Computed values

[r²SCAN ΔSCF] amorphous InGaZnO4, Zn atom (neighbours O at 2.07, 2.08, 2.11, 2.16 and 2.16 Å; nearest metal Zn at 2.71 Å; 3.2 Å from the defect) at interstitial H (charge +1; as a hydroxyl; nearest metals Zn at 2.4 Å, In at 2.7 Å, In at 2.9 Å, Zn at 2.9 Å and In at 2.9 Å) (remark: not checked against measurements; a learned potential made the glass; includes a lasting rearrangement of the glass; without the cell's charged background, about 0.2 eV higher per unit of positive charge): Zn 2p core-level binding energy shift relative to the Zn average in the defect-free film = 0.25 eV